Calculated properties

With DFT-PBE, we obtain for Cs4HFI2 in Cmmm a volume of 44 Å³ per atom. With PET-OMAD-S (machine-learned potential), we obtain for TiHfSi4 in F222 a volume of 15 Å³ per atom. Calculations on geikielite (magnesium titanium trioxide) (-2% uniaxial deformation along [11-20]) with rigid-ion Morse (force field) yield a total energy per atom referenced to zero strain of 3.417 meV atom⁻¹ and an applied uniaxial stress (σ > 0 for tension) of -5.130 GPa. Calculations on BaSrMnWO6 in F-43m (at 8 GPa) with DFT-PBEsol yield a volume of 12 Å³ per atom. With MACE-MPA-0 (machine-learned potential), we obtain for GeSc2Se2Te2 in I-4m2 a volume of 27 Å³ per atom. With DFT (LDA), we obtain for InAl2BP4 in R3m (same cell size and shape as InAl2BAs4) an average nearest-neighbor distance of 2.301 Å and a mean radius of the first coordination shell around the phosphorus site of 2.381 Å. With DFT-r2SCAN, we obtain for Sr2HfTiO6 in Amm2 (biaxial ε∥ = +0.75%, (001) plane) a lattice parameter a of 8.020 Å, a cell length b of 5.755 Å, a c-axis lattice parameter of 5.711 Å, a ρ_calc of 6.270 g/cc, an average nearest-neighbor distance of 2.095 Å and a distance from oxygen to the closest atom in its first coordination shell of 1.878 Å. With HSE06@PBE, we obtain for Sr2HfSnO6 in P4/mmm (at 1.5 GPa) a computed energy band gap of 4.1 eV. With DFT-PBE, we obtain for Ge3Si in P-4m2 a lattice parameter a of 4.021 Å, a c-axis lattice parameter of 5.686 Å, a ρ_calc of 4.444 g/cc and an average nearest-neighbor distance of 2.452 Å. With DFT-PBEsol, we obtain for Hf3Zr2B4N in R3m a formation energy from the elements of -0.8 eV per atom. Calculations on Ni2GeSi in P2_1 with PBE+rVV10L yield a DOS near EF (about ±0.2 eV) of 0.359 states/eV per atom. Calculations on VWN2 in P4/mmm with SevenNet-l3i5 (machine-learned potential) yield a volume of 10 Å³ per atom. Calculations on InAl2P3 in Cmc21 (-2.25% biaxial strain in the (001) plane) with DFT-PBE yield a lattice parameter a of 11.68 Å, a cell length b of 6.749 Å, a c-axis lattice parameter of 6.617 Å, a ρ_calc of 3.332 g/cc, an average nearest-neighbor distance of 2.378 Å and a distance from aluminum to the closest atom in its first coordination shell of 2.344 Å. Calculations on a free-standing 2D crystal of BiAsS3 (same cell size and shape as BiSbS3) with DFT-PBEsol yield a computed energy band gap of 0.9 eV. With LDA+U, we obtain for Mn2OS in P21/m a magnetic moment per atom of 0.0 Bohr magnetons per atom. Calculations on Sn3SiO8 in C2 with DFT-r2SCAN yield a direction-averaged hole mass mh (harmonic mean) of 2.248 m_0.